{"compound": "a-InGaZnO4 (cooling rate 3 K/ps)", "system": "Ga atom (bonded to 4 O; 2.43 Å from the defect) at interstitial H (charge -1; as a hydroxyl; nearest metals Ga at 2.4 Å, In at 2.5 Å, Zn at 2.6 Å, In at 2.6 Å and Ga at 3.5 Å)", "method": "LAK on r2SCAN geometries", "remark": "such values missed their lab check; a learned potential made the glass; metals trap two of the electrons, and in HSE06 such forms are almost never as stable as charge +1; includes a lasting rearrangement of the glass", "nuclear quadrupole coupling constant C_Q of ⁷¹Ga [MHz]": -25.0}